non-crystalline In-Ga oxide of metal composition In:Ga = 1:1, Ga atom (neighbours O at 1.84, 1.84 and 1.89 Å; H at 1.66 Å; nearest metal Ga at 3.12 Å; 1.66 Å from the defect) at an O vacancy holding one H (charge -1; as H on metal; the missing O was bonded to 1 In and 2 Ga; nearest metals Ga at 1.9 Å, Ga at 2.1 Å, In at 2.2 Å, In at 3.5 Å and Ga at 3.7 Å)
functional: r2SCAN ΔSCF
remark: not checked against measurements; a learned potential made the glass; metals trap two of the electrons, and in HSE06 such forms are almost never as stable as charge +1; without the cell's charged background, about 0.2 eV higher per unit of positive charge
Ga 2p chemical shift in binding energy, referenced to the average of all Ga sites in the defect-free film: 0.07 eV

germanium (Ge), Mn_Ge, M_tot = 4 μ_B at q = -1, M_tot = 5 μ_B at q = -2
functional: DD-r2SCAN
remark: from an extrapolated curve; such barriers missed their lab check, and real ones can be far lower
classical barrier to hole trapping by the defect in charge state -2, from configuration-coordinate curves: 0.96 eV

W [Im-3m]
functional: PBEsol + Boltzmann transport with electron-phonon scattering
remark: the same calculation in r2SCAN missed its lab check on Hall coefficients for a constant mean free path
low-field ordinary Hall constant at 295 K (positive if hole-like): 1.52 ×10⁻¹⁰ m³/C
phonon-limited Hall mobility μH at 295 K: 30 cm²/Vs

S-site C in free-standing 1T-HfS₂ single layer
functional: HSE06
remark: the same atoms are lower as another defect; such sites, shapes and spins missed their lab check
total spin moment, charge state 0: 0.0 μ_B
nearest-neighbor C–S distance in charge state 0: 1.90 Å
net Bader charge of C in the 0 charge state: -1.40 e
total spin moment, charge state -1: 1 μ_B
nearest-neighbor C–Hf distance in charge state -1: 2.15 Å
net Bader charge of C in the -1 charge state: -1.49 e

Hf-for-Zr substitution at the (110)-plane 180° ferroelectric domain wall in o-phase (Pca2_1) Hf₀.₅Zr₀.₅O₂, with the tetragonal pattern reversed and the polar layers in register, cations ordered in planes that alternate along c, charge 0, defect at (0, 0.5, 0.5) of the non-polar parent's cell, one defect per 74 Å² of wall, wall moving with oxygen crossing the cation plane
functional: LDA on r2SCAN+rVV10 geometries
remark: not checked against measurements; depends on the cell's width
energy barrier for the domain wall to step through the defect in the easier direction: 0.279 eV
harder-direction activation barrier for a domain-wall step across the defect: 0.279 eV
overall energy barrier for the domain wall to pass the defect, easier direction: 0.279 eV
ΔE_barrier for the DW to pass the defect, overall, harder direction: 0.279 eV
domain-wall motion barrier without the defect, for the same wall area: 0.257 eV

one K atom on free-standing monolayer h-BN with a four-atom hole (one B and its three neighbours)
functional: r2SCAN+rVV10
remark: this method missed its lab check
adsorption energy at the most stable site, relative to the isolated atom (positive = bound): 0.89 eV
transition-state energy for penetration relative to the free atom: 1.74 eV
energy relative to bulk K at its deepest site: 0.03 eV
energy relative to bulk K at the transition state for passing through: 2.66 eV
relative energy of the deepest site (zero: adatom on pristine sheet): -0.70 eV
ΔETS for passing through the sheet (ref. adatom on pristine sheet): 1.93 eV

HfAl [Cmcm, orthorhombic], jump of one matrix aluminum atom into an adjacent vacant aluminum site, jump vector (0, 0, 1) in fractional coordinates, jump length 4.27 Å
functional: LAK + a wind-force scattering model
remark: the same calculation in r2SCAN missed its lab check; another atom leaves its site on the way; its sign is often wrong in transition metals
electron-wind coefficient K = Z*_wind ρ for current along the jump (negative for a push along the electron flow): -86 uOhm cm

interstitial H in amorphous InGaZnO4 of low density (5.53 g/cm³), 168-atom sample no. 3
functional: HSE06 + transition-state theory with r2SCAN prefactors
remark: a learned potential made the glass; the activation energy is too high, to judge by measurements; the highest saddle's energy is only estimated
Ea from an Arrhenius fit of the defect diffusivity over 100–400 °C, charge state +1: 1.22 eV
common logarithm of the pre-exponential diffusion constant D₀ in cm² s⁻¹, charge state +1, 100 to 400 °C: -2.7

free pair of neutral boron and rhenium atoms, positive sign corresponds to δ+ on Re, lowest electronic state obtained
functional: scalar-relativistic r2SCAN
dipole moment function μ(R) at R = 1.1 Å: 1.63 D
dipole moment function μ(R) at R = 1.2 Å: 2.25 D
dipole moment function μ(R) at R = 1.3 Å: 2.61 D
dipole moment function μ(R) at R = 1.4 Å: 2.81 D
dipole moment function μ(R) at R = 1.5 Å: 2.90 D
dipole moment function μ(R) at R = 1.6 Å: 2.91 D

12.5% Ce-substituted polar orthorhombic HfO₂ (space group Pca21), clustered dopant configuration, zero stress, Hf₂₈Ce₄O₆₄ supercell, homogeneous polarization switching via the tetragonal phase
functional: LDA
remark: not checked against measurements
barrier height for polarization switching: 46.9 meV per formula unit
energy of the switched state relative to the initial state, with the dopant sites unchanged: 0.0 meV per formula unit
spontaneous polarisation along c, taken as half the switched charge: 50.2 μC/cm²

m-hafnia, Hᵢ-Oᵢ associate, charge +1, on the O site with 3 Hf at 2.04 to 2.14 Å, atom: Hf with 8 O at 2.05 to 2.30 Å, 2.1 Å from the defect
functional: r2SCAN
net Bader charge on Hf in the ground state: 2.65 e
Δq_Bader(Hf) relative to the pristine bulk: 0.00 e

an O vacancy with added 2 H near the interface of amorphous HfO2 on amorphous InGa3Zn2O8, 0.1 Å into the amorphous HfO2 from interface 2
functional: HSE06
remark: one site in one model; the defect moves or rebonds away from this site; a lower structure may be missing; the passivant doesn't stay bonded at the defect; includes a wider rearrangement of the stack; not checked against measurements
BE (positive if bound) vs. 2 separate interstitial H 3.8 Å into a-HfO₂, EF set at the a-InGa₃Zn₂O₈ VBM: -0.90 eV
binding energy (positive if bound) relative to 2 separate atoms of interstitial H 3.8 Å into the amorphous HfO₂, Fermi level at mid-gap of amorphous InGa₃Zn₂O₈: -0.90 eV
EB (bound if positive) relative to 2 separate interstitial H atoms at 3.8 Å in a-HfO₂, for EF = E_CBM(a-InGa₃Zn₂O₈): -0.90 eV

the gas-phase dissociative electron attachment e⁻ + Ge(allyl)Me3 → GeMe3⁻ + allyl
functional: ωB97M-V//ωB97X-D3(BJ)
remark: not checked against measurements
thermodynamic threshold (T = 0 K): 1.56 eV

amorphous Al₂O₃ film surface with an areal OH density of 7.2/nm², reaction O-H* + CoCp2 → O-Co(C5H5)* + CpH (CoCp2 = bis(cyclopentadienyl)cobalt), supercell area of 1.11 nm²
functional: r2SCAN+rVV10
remark: not checked against measurements; one patch of a glass that a learned potential made; the slab has a lower form
energy change of reaction from isolated reactants to adsorbed products: -0.05 eV

amorphous In-Ga-Zn oxide (In:Ga:Zn = 1:3:6), O atom (bonded to 1 Ga and 2 Zn; 2.81 Å from the defect) at an O vacancy holding one H (charge +1; as H on metal; the missing O was bonded to 2 Ga and 2 Zn; nearest metals Ga at 1.9 Å, Zn at 2.1 Å, Zn at 2.5 Å, Ga at 3.0 Å and Zn at 3.1 Å)
functional: r2SCAN
remark: not checked against measurements; a learned potential made the glass; without the cell's charged background, about 0.2 eV higher per unit of positive charge; with the core hole its sign may differ
initial-state chemical shift of the O 1s binding energy from its mean in the defect-free film: 0.08 eV
ΔEB(O 1s, initial state) with respect to the same site in the defect-free cell: 0.02 eV

added lithium atom in densified amorphous SiO₂, charge state 0, averaged over cells
functional: DD-PBE0 on r2SCAN geometries
remark: not checked against measurements; the glass is a bond-switching model; charge or spin leaves the guest in some cells
activation barrier for moving 10 Å from the ground-state site: 1.02 eV

zinc-blende GaAs [F-43m], Si on As's site next to interstitial H, charge 0, nearly C3v symmetry, local vibrational mode: the 2nd highest of 6, an asymmetric Ga-Si-Ga stretch
functional: RPBE at r2SCAN's lattice
ω_harm (64-site cell, 1 k-point): 431 1/cm

β-Si₃N₄(0001), surface coverage 6.0 NH₂ nm⁻² and 6.0 NH nm⁻², reaction N-H* + CoCp2 → N-Co(C5H5)* + CpH (first ligand exchange), surface supercell of 1.50 nm²
functional: r2SCAN+rVV10
remark: this method missed its lab check on barriers; a spin crossing wasn't calculated
barrier height referenced to the adsorbed state: 1.98 eV
ΔE‡ measured from the infinitely separated reactants: 1.44 eV
ΔE‡_rev (adsorbed products): 0.35 eV
max(Ej − Ei) over all states i and later states j of the reaction path, including the desorbed state: 1.98 eV

vitreous SiO₂, one HCl molecule, diffusion bottleneck of a single cell, in an Si9O9 ring, centered 2.05 Å from the closest atom of the guest-free glass, closest contact d(H–O) = 1.70 Å
functional: rev-vdW-DF2 on r2SCAN+rVV10 geometries
remark: not checked against measurements; a learned potential made the glass
energy barrier for permeation from the gas phase to the highest saddle point on the most favourable path through the glass: 1.35 eV
diffusion barrier (highest point on the lowest-barrier path through the glass, relative to the lowest-energy site): 1.81 eV

decomposition of chemisorbed or physisorbed Al(C₂H₅)₃Br to surface-bound Al(C₂H₅)₃ and Br on Al/Sc-terminated Al₃Sc(111)
functional: optB88-vdW//rev-vdW-DF2
remark: this method puts whole depositions too far uphill
reaction energy with each species adsorbed separately: -0.38 eV

polar orthorhombic (Pca21) ZrO₂ with Al on 6.25% of the cation sites and F on 3.12% of the anion sites, no applied stress, one quasirandom Zr₃₀Al₂O₆₂F₂ supercell, single-domain homogeneous reversal, Pbcm-mediated, O crossing from one side of the cation planes to the other
functional: r2SCAN+rVV10
mean anion displacement relative to the cations: 0.771 Å
mean effective charge of an anion over its switching displacement: -1.95 e

free pair of neutral manganese and rubidium atoms, unrestricted formalism, lowest electronic state obtained
functional: scalar-relativistic r2SCAN
⟨S^2⟩ at 0.25 Å separation: 0.00
⟨S^2⟩ at 0.3 Å separation: 0.00
⟨S^2⟩ at 0.35 Å separation: 6.00
⟨S^2⟩ at 0.4 Å separation: 6.00
⟨S^2⟩ at 0.45 Å separation: 6.00
⟨S^2⟩ at 0.5 Å separation: 0.00

gas-phase H₂ activation by Ru(CH₂CHCH₂)₂ through oxidative addition to yield RuH₂(CH₂CHCH₂)₂
functional: ωB97M-V//ωB97X-D3(BJ)
Eckart tunneling correction factor for the highest transition state at 100 °C: 1
Eckart tunneling correction factor for the highest transition state at 200 °C: 1
Eckart tunneling correction factor for the highest transition state at 300 °C: 1
Eckart tunneling correction factor for the highest transition state at 400 °C: 1

Pt [Fm-3m], Cr on Pt's site
functional: RPBE
remark: the same calculation in PBEsol missed its lab check
elastic dipole P, with Pij = P δij (positive for expansion of the host): -3.3 eV